optB88-vdW//rev-vdW-DF2 predicts that Mo(CH2CHCH2)Cp(CO)2 adsorbed on Mo(110) precovered with 11.4 H per nm² (1.75 nm² surface supercell) (remark: the same calculation in rev-vdW-DF2 missed its lab check on clean surfaces; an adsorbed state may be short-lived) has a chemisorption or physisorption energy (negative if bound) of -3.04 eV.

rev-vdW-DF2//r2SCAN+rVV10 gives pyrrole adsorbed on bare Ge(100), with buckled dimers (p(2×2)) (undissociated, 0.78 molecules/nm²) (remark: the same calculation in r2SCAN+rVV10 missed its lab check) an E_slab+ads − E_slab − E_ads,free of -0.85 eV.

rev-vdW-DF2 predicts that C2H2 adsorbed on Co/Si-terminated CoSi(100) (remark: this method missed its lab check) has a chemisorption or physisorption energy (negative if bound) of -2.07 eV and an E_f (vs. CH4(g), H2(g)) of 2.44 eV.

r2SCAN+rVV10 predicts that H2O adsorbed on bare TiN(100) (coverage 0.86 per nm², intact) (remark: this method missed its lab check) has an E_slab+ads − E_slab − E_ads,free of -0.72 eV.

RPBE-D3//r2SCAN+rVV10 predicts that TaCl5 on a Si(100)-(2×1) slab whose dimer atoms each carry one F (undissociated, 0.85 molecules/nm²) (remark: not checked against measurements) has an E_slab+ads − E_slab − E_ads,free of -0.35 eV.

ωB97M-V//r2SCAN+rVV10 gives pyridine adsorbed on hydroxylated hexagonal La2O3(0001), with 10.0 OH per nm² (undissociated, 0.83 molecules/nm²) (remark: not checked against measurements; one of several forms of this termination; the surface is metastable, as it has a lower form) an E_slab+ads − E_slab − E_ads,free of -0.74 eV.

RPBE-D3//r2SCAN+rVV10 predicts that GaEt3 adsorbed on amorphous HfO2 with 6.7 OH per nm² (undissociated, 0.84 molecules/nm²) (remark: not checked against measurements; one small patch, and a learned potential made the glass) has an E_slab+ads − E_slab − E_ads,free of -1.20 eV.

r2SCAN+rVV10 gives adsorbed HCOOH on the clean (001) surface of C54-TiSi2 (undissociated, 0.64 molecules/nm²) (remark: not checked against measurements; the thin slab distorts; the surface is metastable, as it has a lower form) an E_slab+ads − E_slab − E_ads,free of -2.26 eV.